DFT results

compound  symmetry  method  remark  result
cubic Ca4Fe  Pm-3m  PBEsol  -  energy of formation 0.3 eV/atom
monoclinic O8SSeTe2  Cm  r2SCAN  -  lattice constant a 13.06 Å; lattice constant b 6.665 Å; density 4.448 g/cm³; mean distance to the nearest neighbour 1.717 Å; β of the conventional cell 108.3 °; shortest distance from Se to its first shell of neighbours 1.695 Å
tetragonal AsCs2SbSr2  P4mm  PBEsol  doubtful  mean electronic relative permittivity 6.390; long-wavelength refractive index (mean over directions) 2.528
InGaSTe2  Cc  GW (G₀W₀@HSE06)  -  theoretical band gap 2.5 eV
hexagonal Al6Ga2Mn  P-62m  PET-OMat-S (machine-learned potential)  -  energy of formation -0.1 eV/atom
hexagonal F2INa  P6_3/mmc  HSE06  without LO-TO splitting  top optical phonon 480 cm-1
trigonal FK2O2Rh  P-3m1  r2SCAN  -  energy of formation -1.8 eV/atom
tetragonal Al5In  P4/mmm  PET-OMAD-S (machine-learned potential)  -  elastic constant C44 2.81 GPa; Poisson's ratio (Hill average) 0.428